Simulation summary

## Pd2Sn(10-10) [P-62m], thickness t = 6.4 Å
r2SCAN+SOC results
remark: doubtful: it includes the strain energy of another functional's geometry
surface energy γ: 1.31 J m⁻²

## Nb8As3P5 [Cmm2], neutral P-on-As antisite (site 1 of 2), 32-atom cell, from the pure elements
r2SCAN+D3(BJ) results
energy of formation: -0.71 eV

## Co4Pt5Cu [P4/mmm], Fe replacing Co (Fe_Co) (site 2 of 2), with 12.5% iron
r2SCAN meta-GGA results
density of electronic states g(E) within roughly 0.4 eV on either side of the Fermi level: 0.703 states/eV per atom
spin polarisation of the electronic states near the Fermi level: -52.98 %
net spin magnetisation per cell: 21.06 Bohr magnetons
largest single-site spin moment (m_max): 3.397 Bohr magnetons

## VRh2Ga(100) [I4/mmm], thickness t = 3.9 Å
SOGGA results
remark: doubtful: it includes the strain energy of another functional's geometry
surface energy γ: 2.48 J m⁻²